Simulation summary

| Formula | Symmetry | System | Method | Calculated smallest direct gap [eV] |
|---|---|---|---|---|
| Ga2AlPAs2 | I-4m2 | +3% biaxial strain in the (001) plane | HSE06@PBE | 1.344 |
| ZnAu2SiS4 | I-42m | P = 6 GPa | AM05 | 0.565 |
| ordered ZnS0.5Se0.25Te0.25 | P3m1 | - | GGA-PBE | 0.232 |
| Lu2GaScO6 | P-6m2 | +4.5% uniaxial strain along [1-100] | r2SCANh | 4.439 |